{"compound": "HfO2", "space_group": "Pca21", "system": "Al on Hf's site next to F on O's site, charge -1, spin 1/2, on the O site with 3 Hf at a mean 2.10 Å, about C1 symmetry, nucleus: O with 4 Hf at 2.10 to 2.27 Å, 2.27 Å from the atom with the most spin", "method": "DD-PBE0 on HSE06 geometries", "remark": "this charge is never the stable one; the electron may be partly the host's own", "isotropic hyperfine interaction with the oxygen-17 nucleus [MHz]": -14.3, "electron–nuclear dipolar coupling constant T for ¹⁷O (A∥ = A_iso + 2T) [MHz]": -6.81, "quadrupolar coupling constant χ of oxygen-17 [MHz]": 1.10, "spin density integrated over the atom's Voronoi cell [electrons]": 0.093}